Computed values

Task: estimate the RPBE//r2SCAN+rVV10 result for the etch step *RuOF2 + *F → RuOF3(g) (the Ru is an adatom, and takes F from the terrace) on Ru(0001) with 4.0 F per nm² on its terrace (1.01 nm² cell) (remark: not checked against measurements; other bonds change too; the open-shell product is less sure).
Answer: Ea,overall (largest rise from any state to a later one, incl. desorption) 2.92 eV

Q: What does ωB97M-V//r2SCAN+rVV10 give for the reaction O-H* + Hf(MeCp)2Me(OMe) → O-Hf(MeCp)2Me* + MeOH (Hf(MeCp)2Me(OMe) = methoxo(methyl)bis(methylcyclopentadienyl)hafnium) at a full inhibitor layer of bis(dimethylamino)dimethylsilane (bound by SiMe2(NMe2)2 + H* → SiC4H12N* + C2H7N; 1.7 per nm²), less one molecule per cell, on amorphous HfO₂ surface bearing 6.7 OH groups per nm² (surface cell area 1.19 nm²) (remark: not checked against measurements; one patch of a glass that a learned potential made)?
A: The transition-state energy relative to the separated reactants is -0.53 eV, the ETS − EIS, with the adsorbed state as initial state (IS) is 1.02 eV, the ΔETS, inhibited minus uninhibited surface, each at its best site is 0.22 eV and the reaction energy from the separated reactants to the separated products is -0.39 eV.

Task: estimate the harmonic transition-state theory on r2SCAN+rVV10//rev-vdW-DF2 result for the reaction NiCp2* → Ni(cyclo[CCHCHCHCH])(Cp)* + H* on Ni/Si-terminated NiSi(111) precovered with 1.9 (Cp) per nm² (supercell area of 1.54 nm²) (remark: the same calculation in rev-vdW-DF2 missed its lab check on clean surfaces' barriers; any barrier to entering the layer is left out; may be too fast, as any rise to the separated fragments isn't counted).
Answer: common logarithm of the reaction probability per surface collision from the gas phase at 300 °C, layer blocking not included -0.5

Q: What does DFT-r2SCAN give for an O atom (bonded to 3 Ga; 3.27 Å from the defect) at an O vacancy (charge 0; the missing O was bonded to 3 Ga; nearest metals Ga at 1.5 Å, Ga at 1.6 Å, Ga at 2.2 Å, Ga at 3.4 Å and Ga at 3.5 Å) in Ga₂O₃ in the amorphous state (remark: such values missed their lab check; a learned potential made the glass)?
A: The ¹⁷O C_Q is 4.76 MHz and the asymmetry parameter η of the electric field gradient tensor is 0.53.

Q: What does transition-state theory on optB88-vdW//r2SCAN+rVV10 give for H2 adsorbed on Si(100)-(2×1), with one H on each dimer atom, carrying the product of MoO2Br2 → MoOBr2(H)* + O* (with what it took from the surface in brackets) (1.18 nm² cell) (remark: not checked against measurements)?
A: The 150 °C rate constant for desorption as the intact molecule, as log10(k/s⁻¹) is 12.2, the 250 °C rate constant for desorption as the intact molecule, as log10(k/s⁻¹) is 12.2, the 350 °C rate constant for desorption as the intact molecule, as log10(k/s⁻¹) is 12.2 and the 450 °C rate constant for desorption as the intact molecule, as log10(k/s⁻¹) is 12.1.

Q: What does r2SCAN+rVV10 give for polar o-Hf₀.₅Zr₀.₅O₂ with 6.25% of the cations replaced by Lu and 1.56% of the O sites left vacant as compensation ((001) film, in-plane biaxial strain +2%, a single quasi-random Hf₁₅Zr₁₅Lu₂O₆₃ configuration) (remark: not checked against measurements)?
A: The mean static relative permittivity at constant strain is 24.8, the clamped out-of-plane dielectric constant of the film (static) is 25.8, the one third of the trace of the optical dielectric tensor is 4.82, the ε11^S (static, a = long axis) is 21.0, the ε22^S (static) is 27.5 and the static dielectric tensor component ε33 at fixed strain, with 3 along the polar axis c is 25.8.

Task: estimate the DFT-r2SCAN result for an O atom (bonded to 4 In; 3.62 Å from the defect) at an O vacancy holding two H (charge 0; as two H on metals; the missing O was bonded to 2 In and 2 Ga; nearest metals Ga at 2.1 Å, In at 2.1 Å, Ga at 2.2 Å, In at 2.5 Å and Ga at 3.3 Å) in In-Ga-O in the amorphous phase (In:Ga at. ratio 3:1) (remark: not checked against measurements; a learned potential made the glass; with the core hole its sign may differ).
Answer: O 1s BE shift (initial state only) vs. mean O BE of the defect-free film -0.02 eV and O 1s BE shift (initial state only, same atom, defective minus pristine) -0.01 eV

Task: estimate the DFT-PBEsol result for monoclinic ZrO₂, space group P21/c, doped with scandium (6.25% of cation sites) and containing 1.56% compensating oxygen vacancies (coherent with the (111) plane of the polar phase at -1% biaxial strain, in its own most stable orientation, one SQS supercell (Zr₃₀Sc₂O₆₃)) (remark: not checked against measurements; the monoclinic phase is strongly distorted).
Answer: calculated VBM–CBM gap (counting any defect levels) 3.71 eV

Q: What does B2GP-PLYP-D3(BJ)//ωB97X-D3(BJ) give for the gas-phase ion-pair formation e⁻ + TaS → Ta⁺ + S⁻ + e⁻ (remark: not checked against measurements; a ground state's spin is unsure; an atom's spin-orbit lowering may be too small)?
A: The 0 K thermochemical limit for the reaction is 11.18 eV.

Q: What does RPBE give for the Σ9 (111)/(-1-15)[1-10] asymmetric tilt grain boundary in rock-salt HfN (remark: not checked against measurements; a lower structure may exist)?
A: The work of separation is 2.41 J m⁻².

Task: estimate the DFT-r2SCAN result for a lithium-on-zinc substitution complexed with an indium vacancy defect in InGaZnO₄ (P2/m, No. 10) (with an ordered cation distribution, In sublattice site surrounded by 6 O at 2.19 Å on average, net spin moment 2 μB when the charge is -2 and 1 μB when it is -3) (remark: one charge is never the lowest (negative U); the pair isn't bound at some charges).
Answer: configuration coordinate displacement ΔQ for the -2/-3 transition 1.37 amu^½ Å and largest shift in atomic position between the relaxed -2 and -3 charge states 0.08 Å

Q: What does PBE0-D3(BJ) give for the gas-phase reaction CrI3 → CrI2 + I?
A: The bond dissociation energy at 298 K (as an enthalpy) is 155.4 kJ/mol and the molar reaction entropy Δ_rS_m at 298 K and 1 bar is 131 J/(mol K).

Task: estimate the PBE0-D3(BJ)//ωB97X-D3(BJ) result for the gas-phase dissociative ionization e⁻ + Si(O)H2 → SiH2⁺ + O + 2 e⁻ (remark: not checked against measurements).
Answer: 0 K thermochemical limit for the reaction 15.08 eV

Q: What does DFT-r2SCAN give for an O atom (bonded to 1 In, 1 Ga and 1 Zn; 2.62 Å from the defect) at interstitial H (charge +1; as a hydroxyl; nearest metals In at 2.5 Å, Zn at 2.5 Å, Zn at 2.5 Å, Ga at 2.9 Å and In at 3.2 Å) in In-Ga-Zn oxide (amorphous, 1:1:2 metal atomic ratio) (remark: such values missed their lab check; a learned potential made the glass)?
A: The ¹⁷O C_Q is 5.84 MHz and the asymmetry parameter η of the electric field gradient tensor is 0.14.

Task: estimate the scalar-relativistic ωB97M-V result for a free pair of neutral cadmium and thallium atoms (lowest-energy state found, with respect to the isolated atoms) (remark: not checked against measurements; lacks spin-orbit coupling, which matters here).
Answer: two-body interaction energy at 1.2 Å separation 143.8 eV, two-body interaction energy at 1.3 Å separation 94.47 eV, two-body interaction energy at 1.4 Å separation 62.16 eV, two-body interaction energy at 1.5 Å separation 41.18 eV, two-body interaction energy at 1.6 Å separation 27.22 eV and two-body interaction energy at 1.8 Å separation 11.90 eV

Task: estimate the DFT (LDA) result for 6.25 cat.% Sn-doped tetragonal ZrO₂ (P42/nmc) with 3.12% uncompensated O vacancies per O site (0 GPa, Zr₃₀Sn₂O₆₂ quasirandom supercell, single configuration) (remark: not checked against measurements).
Answer: calculated VBM–CBM gap (counting any defect levels) 2.63 eV

Task: estimate the ωB97M-V/SMD//B3LYP-D4 result for the third transition state in the aqueous cleavage of the Si-N bond of Si(NHSiH3)(OSiH3)(OH)-NHSiH3 (a cluster model of silicon oxynitride) by F⁻ (3 further explicit waters, etchant at 1 mol/L, associative path; at this point: Si-N breaks and H transfer).
Answer: Wiberg bond order between the central Si and the leaving N 0.35, charge of the central Si in Knizia's intrinsic atomic orbital scheme 1.82 e and IAO charge q(N) of the leaving atom -0.96 e

Task: estimate the B2GP-PLYP-D3(BJ)//ωB97X-D3(BJ) result for the gas-phase dissociative ionization e⁻ + ZnMe(NSi2H6) → ZnMe + NSi2H6⁺ (rearranged) + 2 e⁻ (remark: not checked against measurements).
Answer: 0 K thermochemical limit for the reaction 9.85 eV

Q: What does B2GP-PLYP-D3(BJ)//ωB97X-D3(BJ) give for the gas-phase dissociative ionization e⁻ + Si(NEtMe)(OMe)2 → Si(OMe)2 + NEtMe⁺ (rearranged) + 2 e⁻ (remark: not checked against measurements)?
A: The 0 K thermochemical limit for the reaction is 7.11 eV.

Task: estimate the ωB97X-D3(BJ) result for gaseous SnH2I2⁺ (doublet, cation of: dihydridodiiodotin).
Answer: center-to-ligand Sn-H separation 1.675 Å, center-to-ligand Sn-I separation 2.674 Å, H–Sn–H angle 125 deg, smallest angle between Sn–H and Sn–I bonds at the same Sn atom 111 deg, widest angle at tin between Sn–H and Sn–I bonds 112 deg and I–Sn–I angle 74 deg

Task: estimate the r2SCAN+rVV10 result for monoclinic Hf₀.₅Zr₀.₅O₂, space group P21/c, doped with lanthanum (6.25% of cation sites) and containing 1.56% compensating oxygen vacancies (coherent with the (001) plane of the polar phase at +1% biaxial strain, in its own most stable orientation, one SQS supercell (Hf₁₅Zr₁₅La₂O₆₃)).
Answer: La effective coordination number 6.2, mean La bond length 2.370 Å, Hf effective coordination number 6.7, mean Hf bond length 2.136 Å, Zr effective coordination number 6.6 and mean Zr bond length 2.148 Å

Q: What does DFT-HSE06 give for a manganese-on-lanthanum substitution in hexagonal La₂O₃ (lowest-energy configuration for each charge state) (remark: the supercell may bias an open shell's anisotropy; not checked against measurements)?
A: The lowest principal elastic dipole moment at charge 0 (positive sign: defect expands the lattice) is -6.7 eV, the middle principal value of the elastic dipole tensor Pij at q = 0 (positive = expands the crystal) is -1.3 eV and the elastic dipole tensor, max. principal value (q = 0, > 0 for expansion) is 1.1 eV.

Task: estimate the rev-vdW-DF2 result for substitutional S at a top-layer Si site of Co/Si-terminated CoSi(100) (S displaced from the lattice site after relaxation).
Answer: S height above the topmost atoms of the clean surface 0.80 Å, off-site displacement of S 1.15 Å, r(S–nearest Co) 2.14 Å, S Bader charge -0.48 e and maximum host-atom displacement Δr_max 0.18 Å

Task: estimate the r2SCAN+rVV10 result for an F atom (bonded to B; accepting an H bond from O; one of 3 alike) of intact adsorbed BF3 on amorphous Al₂O₃ bearing 7.2 OH groups per square nanometer (at a coverage of 0.90/nm²) (remark: one small patch, and a learned potential made the glass; the surface is metastable, as it has a lower form; a bond of the surface opens).
Answer: interatomic distance between bonded F and B atoms 1.38 Å, H···acceptor distance of the hydrogen bond accepted from O 2.03 Å and Δz above the uppermost heavy atom of the adsorbate-free surface 0.3 Å

Task: estimate the HSE06-D3(BJ)//r2SCAN+rVV10 result for the reaction Al(NH3)* + 3 F* → Al vacancy + AlF3(NH3)(g) at a top Al atom (originally bonded to 5 F) on α-AlF3(11-20) (1.39 nm² cell) (remark: not checked against measurements).
Answer: energy change on desorption of the etch product 4.24 eV

Task: estimate the PBE0-D3(BJ)/SMD//B3LYP-D4 result for the aqueous cleavage of the Ge-H bond of GeF3-H by F⁻ (3 further explicit waters, etchant at 1 mol/L, a second alternative to the lowest path found, associative path) (remark: this method missed its lab check; rough, as a constrained structure stands in for a saddle; ωB97M-V's barriers for Ge and SiGe are far above those from measured etch rates).
Answer: effective activation Gibbs energy at 25 °C (maximum rise above the lowest preceding minimum, reactants included) 90.4 kJ/mol

Task: estimate the rev-vdW-DF2 result for the reaction Mo((CH3)3CN)2(N(CH3)2)* → Mo((CH3)3CN)(N(CH3)2)* + (CH3)3CN* on Mo(321) (remark: this method puts whole depositions too far uphill; a ligand is bound by another atom than usual).
Answer: reaction energy for separately adsorbed reactants and products -0.87 eV

Task: estimate the ωB97M-V//ωB97X-D3(BJ) result for the reactant adduct in the vapor-phase ligand-exchange step TaF₅ + Al(C₂H₅)₃ → Ta(C₂H₅)F₄ + Al(C₂H₅)₂F (singlet spin state) (remark: not checked against measurements).
Answer: enthalpy relative to the separated reactants at 298 K -50.1 kJ/mol

Q: What does optB88-vdW//r2SCAN+rVV10 give for the reaction O-[C5H13O2Si]* + Ru(EtCp)2 → O-Ru(EtCp)* + [C5H13O2Si]EtCp (Ru(EtCp)2 = bis(ethylcyclopentadienyl)ruthenium) at a full inhibitor layer of trimethoxy(propyl)silane (bound by Si(nPr)(OMe)3 + H* → SiC5H13O2* + CH4O; 1.8 per nm²) on H/O/TiN(111) with a full O layer on the next-layer N sites and an H:O ratio of 1:3, H sitting on O (surface cell area 1.62 nm²) (remark: not checked against measurements; a surface atom is drawn up, over an unknown barrier; from a constrained structure, not a true saddle; other bonds change too)?
A: The transition-state energy relative to the separated reactants is 5.01 eV and the ETS − EIS, with the adsorbed state as initial state (IS) is 6.04 eV.

Task: estimate the RPBE on rescaled r2SCAN geometries result for H bound to the Mo vacancy in MoP (P-6m2, No. 187) (H adjacent to 2 Mo) (remark: not checked against measurements).
Answer: Eb of interstitial H to the vacancy (no ZPE, Eb > 0 for attraction) 0.49 eV and trapping energy of interstitial hydrogen at the vacancy (positive if trapping is favourable, including r2SCAN zero-point energy) 0.51 eV

Task: estimate the DFT-PBEsol result for Co (P6₃/mmc, No. 194) (uniaxial tension along [2-1-10] superimposed on a constant hydrostatic pressure of 4 GPa, other stress components relaxed, stress and strain relative to the hydrostatic state).
Answer: transverse strain ε_[0001] under an applied tensile strain of 1% -0.2 %, transverse strain ε_[0001] under an applied tensile strain of 2.5% -0.4 %, transverse strain ε_[0001] under an applied tensile strain of 5% -0.8 %, transverse strain ε_[0001] under an applied tensile strain of 6.2% -1.1 %, transverse strain ε_[0001] under an applied tensile strain of 7.5% -1.3 % and transverse strain ε_[0001] under an applied tensile strain of 8.4% -1.6 %

Q: What does LAK on r2SCAN geometries give for an O atom (bonded to 1 In and 2 Ga; 2.53 Å from the defect) at an O vacancy (charge 0; the missing O was bonded to 3 Ga; nearest metals Ga at 1.4 Å, Ga at 1.5 Å, Ga at 2.3 Å, Ga at 2.7 Å and Ga at 3.4 Å) in In-Ga-O in the amorphous phase (In:Ga at. ratio 1:5) (remark: such values missed their lab check; a learned potential made the glass; includes a lasting rearrangement of the glass)?
A: The ¹⁷O C_Q is 4.00 MHz.